When KBaSbO4 (P4/nmm) is calculated with HSE06, on r2SCAN+rVV10's cells, the HSE06 energy gap variation ΔEg upon 1% in-plane stretching is -86 meV. We ran HSE06, on r2SCAN+rVV10's cells on Zn3SeS2 (P31) and found that its HSE06 energy gap variation ΔEg upon 1% in-plane stretching is -129 meV. We ran HSE06, on r2SCAN+rVV10's cells on ordered ZnSe0.8S0.2 (R3m) and found that its HSE06 energy gap variation ΔEg upon 1% in-plane stretching is -18 meV. We ran HSE06, on optB86b-vdW's cells on Zn6In3GaAl2S15 (P31m) and found that its HSE06 energy gap variation ΔEg upon 1% in-plane stretching is -87 meV.